The (11-20) face of C2Ge5Si [P3m1, #156] (5.4 Å slab) was studied in DFT (PBEsol), where its average nearest-neighbor distance ⟨d_NN⟩ equals 2.096 Å, its geometric slab thickness excluding atomic radii equals 4.719 Å and its shortest nearest-neighbor distance equals 1.500 Å.

Within DFT (PBE), the (110) face of AuIn4 [Ccce, #68] (11.4 Å slab) is found to have an average nearest-neighbor distance ⟨d_NN⟩ of 2.844 Å, a geometric slab thickness excluding atomic radii of 10.50 Å and a shortest nearest-neighbor distance of 2.799 Å.